Simulation summary

According to r2SCAN meta-GGA, Pca2₁ HfO<sub>2</sub> with 3.12% Ba on cation sites, compensated by vacancies on 1.56% of O sites ((001) film at -3% biaxial strain, one quasi-random Hf31BaO63 cell) (remark: not checked against measurements) has a calculated E<sub>gap</sub> (counting any defect levels) of 4.61 eV.